{"compound": "GeAsS", "space_group": "Pnna", "system": "point defect P_S", "method": "hybrid DFT (HSE06)", "transition level above valence band (+1/0) [eV]": 0.97, "transition level below conduction band (+1/0) [eV]": 1.62, "transition level above valence band (0/-1) [eV]": 1.21, "transition level below conduction band (0/-1) [eV]": 1.38}
{"compound": "Ag2SO3", "space_group": "P21/c", "system": "Ca on Ag's site, site 4e at 0.07 0.02 0.2", "method": "r2SCAN with HSE06 band edges", "remark": "further charges may be stable", "transition level above valence band (+1/-1) [eV]": 2.63, "transition level below conduction band (+1/-1) [eV]": 0.88}
{"compound": "Al6C3N2", "space_group": "R-3m", "system": "B on C's site, site 3a at 0 0 0", "method": "r2SCAN with HSE06 band edges", "remark": "Its formation energy is below zero at every Fermi level, so either the crystal takes up this defect in bulk, or a competing phase that would limit it isn't listed", "transition level above valence band (0/-1) [eV]": 0.16, "transition level below conduction band (0/-1) [eV]": 0.25}
{"compound": "SnCdCu2Se2S2", "space_group": "C2", "system": "point defect N_Se", "method": "r2SCAN with HSE06 band edges", "transition level above valence band (0/-1) [eV]": 0.06, "transition level below conduction band (0/-1) [eV]": 0.80}
{"compound": "SnS2O6", "space_group": "P21/c", "system": "point defect Cl_O, 4e site (0.09, 0.08, 0.75)", "method": "hybrid DFT (HSE06)", "transition level above valence band (+1/0) [eV]": 2.16, "transition level below conduction band (+1/0) [eV]": 2.22, "transition level above valence band (0/-1) [eV]": 3.61, "transition level below conduction band (0/-1) [eV]": 0.77}
{"compound": "NaCaSiO4H", "space_group": "P21", "system": "point defect Si_i", "method": "hybrid DFT (HSE06)", "transition level above valence band (+4/+2) [eV]": 3.07, "transition level below conduction band (+4/+2) [eV]": 3.22}
{"compound": "Bi2NdO4Br", "space_group": "P4/mmm", "system": "point defect Zr_Nd", "method": "hybrid DFT (HSE06)", "remark": "further charges may be stable; 4f levels left out", "transition level above valence band (+1/0) [eV]": 2.14, "transition level below conduction band (+1/0) [eV]": 0.00}
{"compound": "CaF2", "space_group": "Fm-3m", "system": "O on F's site", "method": "DFT (r2SCAN)", "remark": "the host may rearrange around O_F(+2); the host may rearrange around O_F(+1)", "transition level above valence band (+2/+1) [eV]": -0.09}
{"compound": "Ca2NF", "space_group": "Fd-3m", "system": "point defect Li_Ca", "method": "hybrid DFT (HSE06)", "remark": "further charges may be stable", "transition level above valence band (0/-1) [eV]": 0.65, "transition level below conduction band (0/-1) [eV]": 2.34}
{"compound": "InGaZnO4", "space_group": "P2/m", "system": "Li on Zn's site next to a vacancy of Ga, an ordered alloy", "method": "DFT (r2SCAN)", "remark": "Li_Zn–v_Ga(-3) can rearrange into a lower defect; Li_Zn–v_Ga(-4) can rearrange into a lower defect; Li_Zn–v_Ga(-4) may not be converged; Li_Zn–v_Ga can rearrange into a lower defect", "transition level above valence band (-3/-4) [eV]": 1.53}
{"compound": "lithiowodginite (Ta3LiO8)", "system": "point defect Li_i", "method": "r2SCAN with HSE06 band edges", "remark": "further charges may be stable", "transition level above valence band (+1/0) [eV]": 4.57, "transition level below conduction band (+1/0) [eV]": 0.37}
{"compound": "CsSbH2Cl8", "space_group": "P-1", "system": "point defect W_Sb", "method": "r2SCAN+rVV10 with HSE06 band edges", "remark": "further charges may be stable", "transition level above valence band (+1/0) [eV]": 1.81, "transition level below conduction band (+1/0) [eV]": 1.59}
{"compound": "Sc2CaO4", "space_group": "Cmcm", "system": "point defect H_i", "method": "DD-RSH-CAM", "transition level above valence band (+1/-1) [eV]": 5.23, "transition level below conduction band (+1/-1) [eV]": 0.68}
{"compound": "Ba2GeP2", "space_group": "P21/c", "system": "point defect C_P, 4e site (0.24, 0.6, 0.66)", "method": "hybrid DFT (HSE06)", "remark": "further charges may be stable", "transition level above valence band (+1/-1) [eV]": 0.54, "transition level below conduction band (+1/-1) [eV]": 0.40}
{"compound": "Sb8Se3S9", "space_group": "P-1", "system": "S on Sb's site, site 2i at 0.36 0.17 0.47", "method": "hybrid DFT (HSE06)", "transition level above valence band (+1/-1) [eV]": 0.58, "transition level below conduction band (+1/-1) [eV]": 1.10}
{"compound": "Ga2SiS", "space_group": "I-42d", "system": "point defect H_i", "method": "hybrid DFT (HSE06)", "transition level above valence band (+1/-1) [eV]": 1.38, "transition level below conduction band (+1/-1) [eV]": 0.74}
{"compound": "Pd2BaS4", "space_group": "P21/m", "system": "point defect Cl_S, 2e site (0.8, 0.25, 0.51)", "method": "hybrid DFT (HSE06)", "transition level above valence band (+1/0) [eV]": 0.59, "transition level below conduction band (+1/0) [eV]": 1.20, "transition level above valence band (0/-1) [eV]": 1.17, "transition level below conduction band (0/-1) [eV]": 0.61}
{"compound": "AlTaO4", "space_group": "C2/m", "system": "Al on Ta's site", "method": "r2SCAN with HSE06 band edges", "transition level above valence band (+2/+1) [eV]": 0.06, "transition level below conduction band (+2/+1) [eV]": 5.68, "transition level above valence band (+1/-1) [eV]": 1.52, "transition level below conduction band (+1/-1) [eV]": 4.22, "transition level above valence band (-1/-2) [eV]": 2.66, "transition level below conduction band (-1/-2) [eV]": 3.08}
{"compound": "rock-salt AlN", "system": "point defect P_N", "method": "hybrid DFT (HSE06)", "transition level above valence band (+1/0) [eV]": 0.62, "transition level below conduction band (+1/0) [eV]": 5.44, "transition level above valence band (0/-1) [eV]": 5.87, "transition level below conduction band (0/-1) [eV]": 0.19}
{"compound": "Ge", "system": "V_Ge–H_i center", "method": "DFT (r2SCAN)", "transition level above valence band (0/-1) [eV]": 0.05, "transition level above valence band (-1/-2) [eV]": 0.26, "transition level above valence band (-2/-3) [eV]": 0.47}
{"compound": "AgTmSe2", "space_group": "P212121", "system": "point defect Ag_i", "method": "r2SCAN with HSE06 band edges", "remark": "4f levels left out", "transition level above valence band (+1/0) [eV]": 2.01, "transition level below conduction band (+1/0) [eV]": 0.04}
{"compound": "Na2HgO2", "space_group": "I4/mmm", "system": "C on O's site", "method": "hybrid DFT (HSE06)", "transition level above valence band (+2/+1) [eV]": 0.34, "transition level below conduction band (+2/+1) [eV]": 2.62, "transition level above valence band (+1/0) [eV]": 1.32, "transition level below conduction band (+1/0) [eV]": 1.64}
{"compound": "HfZrO4", "space_group": "Pc", "system": "La on Zr's site next to Mg on Hf's site, an ordered alloy", "method": "hybrid DFT (HSE06)", "remark": "the host may rearrange around La_Zr–Mg_Hf(0); the host may rearrange around La_Zr–Mg_Hf(-1)", "transition level above valence band (0/-1) [eV]": 1.07, "transition level below conduction band (0/-1) [eV]": 4.51}
{"compound": "Nb3LiO8", "space_group": "Cmcm", "system": "point defect Li_i", "method": "DD-RSH-CAM", "remark": "further charges may be stable", "transition level above valence band (+1/0) [eV]": 5.17, "transition level below conduction band (+1/0) [eV]": 0.59}